Computed values

r²SCAN predicts that (V_O + F) near the interface of amorphous SiO2 with overlying orthorhombic HfO2(100) (0.7 Å beyond interface 1, inside orthorhombic HfO2) (remark: one site in one model; a lower state of another sort isn't counted; not checked against measurements) has a binding energy (positive if bound) relative to interstitial F 4.6 Å into the orthorhombic HfO2 (Fermi level at the VBM of orthorhombic HfO2) of 3.20 eV and a binding energy (positive if bound) relative to interstitial F 4.6 Å into the orthorhombic HfO2 (Fermi level at mid-gap of orthorhombic HfO2) of 3.20 eV.